First-principles data

Q: What does optB88-vdW//rev-vdW-DF2 give for formation of adsorbed HI from TiI* and H*, leaving Ti*, on N/Ti-terminated TiN(100) (remark: this method puts whole depositions too far uphill)?
A: The surface reaction energy ΔE, each adsorbate in its own cell is 2.25 eV.

Task: estimate the optB88-vdW//r2SCAN+rVV10 result for the reaction O-H* + RuCp2 → O-Ru(C5H5)* + CpH (RuCp2 = bis(cyclopentadienyl)ruthenium) on Cu2O(100) with 5.6 bridging OH/nm² (model of native copper oxide) (1.43 nm² cell) (remark: not checked against measurements).
Answer: E(adsorbed products) − E(separated reactants) 0.44 eV, net reaction energy with reactants and products at infinite separation 1.21 eV and ΔE_des (gaseous product) 0.76 eV

Task: estimate the optB88-vdW//rev-vdW-DF2 result for the reaction TiI4* + SiCl3* → TiI3* + SiCl3I* on Si-terminated C49-TiSi2(021) (axes a < c < b) (remark: this method puts whole depositions too far uphill; the surface itself rearranges).
Answer: surface reaction energy ΔE, each adsorbate in its own cell 0.88 eV

Q: What does r2SCAN+rVV10 give for the reaction Hf(OtBu)4 → C16H35HfO4* + H* (by C-H scission; Hf(OtBu)4 = tetrakis(tert-butoxo)hafnium) at a full inhibitor layer of ethanol (bound by EtOH → C2H5O* + ½ H2; 4.7 per nm²) on pristine Cu(111) (1.48 nm² cell) (remark: not checked against measurements; the inhibitors move aside, over an unknown barrier)?
A: The E(adsorbed products) − E(separated reactants) is 0.28 eV.

Q: What does RPBE//rev-vdW-DF2 give for the reaction Al(N(CH3)2)* + H* → Al* + HN(CH3)2* on Al-terminated RuAl(100) (remark: this method puts whole depositions too far uphill)?
A: The surface reaction energy ΔE, each adsorbate in its own cell is 0.37 eV.

Task: estimate the rev-vdW-DF2//r2SCAN+rVV10 result for the reaction OctSH → C8H17S* + H* (by S-H scission, opening one of the surface's Si-N bonds; OctSH = 1-octanethiol) on amorphous Si3N4 with 4.3 NH2 and 4.3 NH per 100 Å² of surface (2.33 nm² cell) (remark: not checked against measurements; its edge-sharing tetrahedra may be unusually reactive; one patch of a glass that a learned potential made; the slab has a lower form).
Answer: E(adsorbed products) − E(separated reactants) -0.61 eV

Q: What does rev-vdW-DF2 give for CO2(ads) → CO(ads) + O(ads) on Si-terminated CoSi2(111) (remark: not checked against measurements)?
A: The surface reaction energy ΔE, each adsorbate in its own cell is -0.21 eV.

Q: What does optB88-vdW//r2SCAN+rVV10 give for the reaction SiH2(NEt2)2 → SiH(NEt2)2* + H* (SiH2(NEt2)2 = bis(diethylamino)silane) at a full inhibitor layer of (dimethylamino)trimethylsilane (bound by SiMe3(NMe2) → SiC5H14N* + ½ H2; 1.9 per nm²) on pristine Ru(0001) (1.57 nm² cell) (remark: not checked against measurements; the inhibitors move aside, over an unknown barrier)?
A: The E(adsorbed products) − E(separated reactants) is -1.42 eV.

Q: What does r2SCAN+rVV10//rev-vdW-DF2 give for CH3CH* → CH3* + CH* on the Si-terminated TiSi(210) surface (b < c < a) (remark: not checked against measurements)?
A: The surface reaction energy ΔE, each adsorbate in its own cell is 0.52 eV.

Q: What does HSE06-D3(BJ)//r2SCAN+rVV10 give for the reaction O-H* + HfI4 → O-HfI3* + HI at a full inhibitor layer of acetylacetone (enol) (bound by Hacac + OH* → C5H7O2* + H2O; 3.3 per nm²), less one molecule per cell, on amorphous HfO2 with 6.7 OH/nm² (1.19 nm² cell) (remark: not checked against measurements; one patch of a glass that a learned potential made; the separated products may be too high)?
A: The net reaction energy with reactants and products at infinite separation is -1.71 eV.

Task: estimate the rev-vdW-DF2 result for the reaction CH2NH2* → CH2NH* + H* on Mo(321) (remark: not checked against measurements).
Answer: surface reaction energy ΔE, each adsorbate in its own cell -0.77 eV

Task: estimate the r2SCAN on r2SCAN+rVV10 geometries result for the reaction Si-O + HF → Si-F + H-O of one molecule with one Si-O bond in bond-switch-generated a-SiO2 of normal density (at one 1.62 Å bond picked as typical, with the attacked Si bonded to 4 O, and the leaving O to 2 Si at an angle of 157° to the bond) (remark: the same calculation in r2SCAN+rVV10 missed its lab check on reaction energies; the glass is a bond-switching model).
Answer: energy change on reaction, starting from the free gas and the gas-free glass (negative when favoured) 0.26 eV